DFT results

1. LiTlBiCl5 (C2/c, #15): r2SCAN+rVV10 formation energy -1.4 eV per atom
2. V5Cr4Fe (P4/mmm, #123): r²SCAN plasma frequency ω_p 4.80 eV, rms band velocity at the Fermi level 3.94 ×10⁵ m/s, ρλ 9.31 ×10⁻¹⁶ Ω m², lowest plasma frequency ω_p 4.08 eV, ω_p,max 5.13 eV, ρλ along the most favorable axis 8.01 ×10⁻¹⁶ Ω m²
3. RbInNpCl6 (P4_2nm, #102): r2SCAN+U net spin moment 0.3 μB per atom
4. HgIn2SnBr4 (C2/m): r2SCAN+rVV10 number of electrons in occupied 5d states per Hg atom 10, mercury 5d band centre (filled states only, valence band top at zero) -6.31 eV, number of electrons in occupied 5s states per In atom 1.9, indium 5s band centre (filled states only, valence band top at zero) -3.36 eV, number of electrons in occupied 5p states per In atom 1.1, number of electrons in occupied 5s states per Sn atom 2.0
5. K6OCl4 (R-3c, #167): r2SCAN+rVV10 energy separation ΔE to the next valence band 0.00 eV
6. AgAlSeS (I2_12_12_1, #24): r2SCAN shifted to the HSE06 gap RI (long-wavelength limit) 2.35, ε_∞ 5.52, refractive index n (λ = 589 nm) 2.47, birefringence in the long-wavelength limit 0.060, optical birefringence at 589 nm 0.062, E_onset (direct absorption, α = 1/μm) 2.87 eV
7. Ti2Ir2PdCuAl2 (P-4m2, #115): r²SCAN elastic tensor component C11 306 GPa, elastic tensor component C12 105 GPa, elastic tensor component C13 195 GPa, elastic tensor component C33 220 GPa, elastic tensor component C44 100 GPa, elastic tensor component C66 13.6 GPa
8. CsScNpSe5 (Cmcm, #63): r2SCAN+rVV10 absolute value of the spin moment μ_S at the Np site (SOC included) 2.89 μB, total spin moment (SOC included) 2.89 μB per formula unit